First-principles data

When a substitutional C impurity at the Mg site (C_Mg) in MgSe8Zn7 in F-43m, no. 216 (alloy with an ordered atomic arrangement) is calculated with HSE06, the distance from the C atom to its nearest neighbour, Se (charge +2) is 2.04 Å, the displacement of the C atom from the lattice site (charge +2) is 0.01 Å, the distance from the C atom to its nearest neighbour, Se (charge +1) is 1.95 Å, the displacement of the C atom from the lattice site (charge +1) is 0.53 Å, the distance from the C atom to its nearest neighbour, Se (charge 0) is 2.21 Å and the displacement of the C atom from the lattice site (charge 0) is 0.02 Å.